| crystal | space group | case | theory | remark | result |
|---|---|---|---|---|---|
| InSb | F-43m | in tension along [100], other stresses relaxed | GGA-PBEsol | the same calculation in r2SCAN missed its lab check | tensile σ_ideal (first true-stress peak) 9.01 GPa |
| AlN | P63mc | ordered alloy with Sc substituting for 1 of 8 Al atoms, wurtzite, charge-neutral Al7ScN8 supercell, space group P3m1, uniaxial tension along [0001], other stress components relaxed | RPBE | not checked against measurements; earlier instabilities weren't tested | tensile σ_ideal (first true-stress peak) 30.2 GPa; engineering strain corresponding to the ideal tensile strength 14.3 %; change in ideal tensile strength relative to the pure host -15.1 % |